Computed values

harmonic transition-state theory on rev-vdW-DF2 gives the reaction Cu(cod)* + O* → Cu(cyclo[CH2CH2CHCHCH2CHCHCH])* + OH* on Cu(111) (cod: 1,5-cyclooctadiene) (remark: this method missed its lab check on barriers) a base-10 logarithm of the per-site reverse rate constant in s⁻¹ at 300 °C and unit coverages of 10.0. harmonic transition-state theory on optB88-vdW//rev-vdW-DF2 gives the cleavage of the bond to I in SiIN(C(CH3)(NCH(CH3)2))(CH(CH3)2)* yielding SiN(C(CH3)(NCH(CH3)2))(CH(CH3)2)* and one I adatom on the Ni-terminated δ-Ni2Si(100) slab (bulk axes b < a < c) (remark: the same calculation in rev-vdW-DF2 missed its lab check on barriers; the surface itself rearranges; the barrier may be too low, as DFT didn't follow the whole path) a base-10 logarithm of the per-site reverse rate constant in s⁻¹ at 300 °C and unit coverages of 6.1. harmonic transition-state theory on optB88-vdW//rev-vdW-DF2 gives the reaction SiClOH* → OH* + SiCl* on Si-terminated tetragonal WSi2(112) (remark: the same calculation in rev-vdW-DF2 missed its lab check on barriers; a lower minimum than the products' lies just after the saddle) a base-10 logarithm of the per-site reverse rate constant in s⁻¹ at 300 °C and unit coverages of 7.3. harmonic transition-state theory on optB88-vdW//rev-vdW-DF2 gives the dissociation of MoOI* into MoO* and I* on Si-terminated hexagonal MoSi2(10-11) (remark: the same calculation in rev-vdW-DF2 missed its lab check on barriers; the surface itself rearranges) a base-10 logarithm of the per-site reverse rate constant in s⁻¹ at 300 °C and unit coverages of 7.7. harmonic transition-state theory on RPBE//rev-vdW-DF2 predicts that splitting of chemisorbed SiCl2F2 into adsorbed SiCl2F and a fluorine adatom on Si-terminated Mo5Si3(110) has a base-10 logarithm of the per-site reverse rate constant in s⁻¹ at 300 °C and unit coverages of 1.1 and a log10 of the reactive sticking probability at 300 °C of -16.4. harmonic transition-state theory on RPBE//rev-vdW-DF2 gives the surface step NH3* + F* → NH2* + HF* on an Mo(321) slab carrying 7.2 preadsorbed F atoms per nm² (1.11 nm² surface supercell) (remark: an adsorbed state may be short-lived) a base-10 logarithm of the per-site reverse rate constant in s⁻¹ at 300 °C and unit coverages of 9.6. harmonic transition-state theory on optB88-vdW//rev-vdW-DF2 gives CHC(CH)N* dissociation to CHCCH* + N* over Si-precovered, Si-terminated CoSi2(111) (16.1 adatoms/nm²) (1.12 nm² surface supercell) (remark: the same calculation in rev-vdW-DF2 missed its lab check on clean surfaces' barriers; the surface itself rearranges; the products may have a lower form, or attract) a base-10 logarithm of the per-site reverse rate constant in s⁻¹ at 300 °C and unit coverages of 1.2. harmonic transition-state theory on rev-vdW-DF2 gives Rh(PF3)3* → Rh(PF3)2* + PF3* on Rh(111) (remark: this method missed its lab check on barriers; the path may not begin at the reactant's pose; no saddle, as the path falls straight to the products) a base-10 logarithm of the per-site reverse rate constant in s⁻¹ at 300 °C and unit coverages of 10.6. harmonic transition-state theory on RPBE//rev-vdW-DF2 predicts that the elementary step AlH3* + CuI* → AlH3I* + Cu* on Al-terminated θ-CuAl2(001) (remark: the surface itself rearranges) has a base-10 logarithm of the per-site reverse rate constant in s⁻¹ at 300 °C and unit coverages of 10.3. harmonic transition-state theory on RPBE//rev-vdW-DF2 predicts that the reaction RuOF4* + BH2* → RuOF3* + BH2F* on Ru(0001) (remark: a bond is so stretched that an adsorbate may be little more than its pieces) has a base-10 logarithm of the per-site reverse rate constant in s⁻¹ at 300 °C and unit coverages of -7.8. harmonic transition-state theory on RPBE//rev-vdW-DF2 predicts that the reaction CH2OH* → CH2* + OH* on Si-terminated TaSi2(10-12) (remark: the surface itself rearranges) has a base-10 logarithm of the per-site reverse rate constant in s⁻¹ at 300 °C and unit coverages of -3.5. harmonic transition-state theory on RPBE//rev-vdW-DF2 predicts that splitting of chemisorbed CH3Cl into adsorbed CH3 and a chlorine adatom on Si-terminated NiSi2(111) has a base-10 logarithm of the per-site reverse rate constant in s⁻¹ at 300 °C and unit coverages of -13.4 and a log10 of the reactive sticking probability at 300 °C of -12.8.